Within DD-PBE0 on HSE06 geometries, a beryllium–vacancy defect pair (Be_Ga–V_As) in GaAs (charge +1, spin 1/2, about Cs symmetry, nucleus: Be with 3 As at 2.20 to 2.21 Å, part of the defect, 4.4 Å from the atom with the most spin) (remark: this charge is never the stable one) is found to have an isotropic hyperfine coupling constant for ⁹Be of -1.22 MHz, a dipolar hyperfine coupling constant T of ⁹Be (A∥ = a_iso + 2T) of -0.26 MHz, a ⁹Be quadrupole coupling constant of 1.66 MHz and an atomic spin population (Voronoi partitioning) of 0.037 electrons. Be on C's site next to a vacancy of C in C in Fd-3m (charge -2, spin 1, about C3v symmetry, nucleus: Be with 3 C at 1.73 Å, part of the defect, 2.32 Å from the atom with the most spin) was studied in PBEsol on HSE06 geometries, where its isotropic hyperfine coupling constant for ⁹Be equals 3.24 MHz, its dipolar hyperfine coupling constant T of ⁹Be (A∥ = a_iso + 2T) equals -0.21 MHz, its ⁹Be quadrupole coupling constant equals 1.12 MHz and its atomic spin population (Voronoi partitioning) equals 0.013 electrons. Within PBEsol on HSE06 geometries, an aluminum–beryllium defect pair (Al_Ga–Be_Ga) in GaN (charge 0, spin 1/2, about Cs symmetry, nucleus: Be with 3 N at 1.71 Å, part of the defect, 2.68 Å from the atom with the most spin) is found to have an isotropic hyperfine coupling constant for ⁹Be of -0.30 MHz, a dipolar hyperfine coupling constant T of ⁹Be (A∥ = a_iso + 2T) of -0.31 MHz, a ⁹Be quadrupole coupling constant of 1.96 MHz and an atomic spin population (Voronoi partitioning) of 0.004 electrons. Within PBEsol on HSE06 geometries, a beryllium–lithium defect pair (Be_Al–Li_Al) in AlN (charge -1, spin 1, about C1 symmetry, nucleus: Be with 4 N at 1.78 to 1.84 Å, part of the defect, 1.78 Å from the atom with the most spin) is found to have an isotropic hyperfine coupling constant for ⁹Be of 1.71 MHz, a dipolar hyperfine coupling constant T of ⁹Be (A∥ = a_iso + 2T) of -0.41 MHz, a ⁹Be quadrupole coupling constant of 0.25 MHz and an atomic spin population (Voronoi partitioning) of -0.002 electrons.